DFT results

Ta2FeIr3 (space group Cmmm) was studied in r²SCAN+rVV10 (remark: doubtful: it includes the strain energy of another functional's geometry), where its enthalpy of formation equals -0.51 eV per atom. ZrS5 (space group Cmcm) was studied in SevenNet-l3i5 (machine-learned potential) (remark: doubtful: it includes the strain energy of another functional's geometry), where its enthalpy of formation equals -0.58 eV per atom. Within DFT (PBEsol), Sr2Ca2Sb2S (space group I4/mmm) is found to have an enthalpy of formation of -1.36 eV per atom. KLaTi2O6 (space group Fm-3m) was studied in MACE-MPA-0 (machine-learned potential), where its enthalpy of formation equals -3.15 eV per atom.